DFT results

1. Ga3As2Sb (Imm2), -0.75% biaxial strain in the (001) plane: DFT-PBEsol energy difference ΔE with respect to the unstrained lattice 0.997 meV atom⁻¹, average in-plane normal stress (+ tensile, − compressive) -0.790 GPa
2. CoGa<sub>3</sub> (No. 136), ε_[100] = +1%, uniaxial: DFT-PBE density of states within about 0.4 eV of the Fermi energy 0.392 states/eV per atom, energy difference ΔE with respect to the unstrained lattice 0.798 meV atom⁻¹, axial stress under uniaxial loading (tensile positive) 1.602 GPa
3. Pb2CoZnS4 (P4/mmm): HSEsol calculated energy gap 0.00 eV
4. MgZnO2 (P3m1), at 1.5 GPa: DFT-PBEsol volumetric change -1.091 %
5. Pd<sub>5</sub>AuSn<sub>2</sub> (No. 38): SevenNet-0 (machine-learned potential) bulk elastic modulus 133 GPa
6. WMo<sub>3</sub>S<sub>2</sub>Se<sub>6</sub> (No. 8), (100) in-plane biaxial strain of -1.5%: r²SCAN+D3(BJ) volume 19.4 Å3/atom
7. AgIn (No. 166): PBEsol+SOC (remark: doubtful: it includes the strain energy of another functional's geometry) relative total energy (P4/mmm phase taken as zero) 4.94 meV atom⁻¹
8. Ge<sub>3</sub>Si<sub>3</sub>N<sub>8</sub> (No. 166): SevenNet-0 (machine-learned potential) volume 9.4 Å3/atom